Calculations on ordered Sr0.25Ca0.75HfO3 (Pm, monoclinic) with DFT-r2SCAN yield a C44 of 101 GPa, a C55 of 108 GPa, a C66 of 90.9 GPa, a C15 of 4.7 GPa, a C25 of 0.7 GPa and a C35 of 2.9 GPa.
Calculations on AgAlSi3O8 (P-1) with r²SCAN shifted to the HSE06 gap yield a static refractive index n(0) of 1.58, a high-frequency dielectric constant ε∞ of 2.51, a real part of the complex refractive index at 589 nm of 1.59, a static electronic birefringence of 0.013, an optical birefringence at 589 nm of 0.014 and an Abbe's number of 73.
Calculations on Na6CuF8 (I4/mmm, tetragonal) with DFT-r2SCAN yield an effective valence band density of states (300 K) of 9.8e+20 cm⁻³, an energy offset ΔE to the next same-spin valence band of 1.17 eV and a ΔE to VB top of opposite spin of 0.72 eV.
Calculations on Ni2In2Ga (Immm, orthorhombic) with DFT-r2SCAN yield a DOS at the Fermi level of 0.40 per eV per atom.